Simulation summary

DFT-PBE predicts that the (10-10) surface of NiCu2Al3 (P-3m1) (14.3 Å film) (remark: doubtful: it includes the strain energy of another functional's geometry) has a surface energy γ of 1.29 J/m^2.
r²SCAN+rVV10 predicts that Ga incorporated on the Sn sublattice (Ga(Sn)) (next to 4 S and 2 Se) in orthorhombic Sn2S3Se (Ima2) (1 in 8) (remark: doubtful: it includes the strain energy of another functional's geometry) has a substitution energy of 0.75 eV.
DFT-PBEsol gives Zr incorporated on the W sublattice (Zr(W)) in trigonal TaWMoN3 (P3m1) (1 in 4) a DOS near E_F (about ±0.4 eV) of 0.381 states/eV per atom.
DFT-PBE gives the (1 1 0) face of cubic MoCoSi (F-43m) (7.8 Å film) an ionization potential of 4.76 eV.